DFT results

[DFT-r2SCAN] Ga4Co3Zr2 [Fmmm]: stiffness coefficient c11 = 228 GPa, stiffness coefficient c12 = 86.6 GPa, stiffness coefficient c13 = 43.7 GPa, stiffness coefficient c22 = 246 GPa, stiffness coefficient c23 = 80.8 GPa, stiffness coefficient c33 = 276 GPa